First-principles data

Task: estimate the DFT-r2SCAN result for TmAuIn in P-62m.
Answer: Tm 5d contribution to N(E_F) in states per eV per Tm atom 0.46, Au 5d contribution to N(E_F) in states per eV per Au atom 0.053, In 5s contribution to N(E_F) in states per eV per In atom 0.024 and In 5p contribution to N(E_F) in states per eV per In atom 0.26

Task: estimate the DFT-r2SCAN result for monoclinic intermetallic VNi2Rh6 in C2/m.
Answer: magnetic moment at the V site -0.43 Bohr magnetons and magnetic moment at the Ni site 0.63 Bohr magnetons

Q: What does r2SCAN+rVV10 give for orthorhombic barium gallium bismuth antimonide (Ba2GaBiSb) in Pmmn?
A: The unscreened plasma energy of the conduction electrons is 3.12 eV, the minimum unscreened plasma energy over polarizations is 0.97 eV, the first (lowest) plasmon energy is 10.14 eV, the solar absorptance of an opaque sample is 61 %, the visible light transmission (VLT) through a 10 nm film is 43 % and the energy width ΔE of the hyperbolic window is 0.72 eV.

Task: estimate the DFT-r2SCAN result for tetragonal intermetallic YAu2Ga2 in I4/mmm.
Answer: modulus of elasticity in shear 21.5 GPa, tensile modulus 60.6 GPa, Poisson ratio 0.41, crystallographic density D_x 10.5 g/cm³, inverse volume compressibility 106 GPa and universal elastic anisotropy index 4.2

Q: What does DFT-r2SCAN give for melilite-type Eu2P3N7?
A: The Eu 5d contribution to N(E_F) in states per eV per Eu atom is 0.014, the Eu 4f contribution to N(E_F) in states per eV per Eu atom is 0.62, the P 3p contribution to N(E_F) in states per eV per P atom is 0.003 and the N 2p contribution to N(E_F) in states per eV per N atom is 0.060.

Task: estimate the r2SCAN+rVV10 result for CsRb3Cu2P2 in Pm.
Answer: electron effective mass m_n* (density of states) 0.51 m_0, N_C (300 K) 9.1e+18 per cm³, energy separation to the next conduction band 0.47 eV, m_h 2.1 m_0, DOS effective mass m*_DOS (holes) 1.9 m_0 and effective density of states in the valence band at 300 K 6.5e+19 per cm³

Task: estimate the DFT-r2SCAN result for FeCo2NiN in P4/mmm.
Answer: mean Fe Bader volume 10.0 Å3, mean Co Bader volume 10.4 Å3, mean Ni Bader volume 12.9 Å3 and mean N Bader volume 7.8 Å3

Task: estimate the r2SCAN+rVV10 result for monoclinic sodium barium tantalum phosphide (Na5BaTaP4) in Cc.
Answer: modulus of the tantalum nuclear quadrupole coupling e²Qq/h 396 MHz and highest-frequency Ta NQR line 84.6 MHz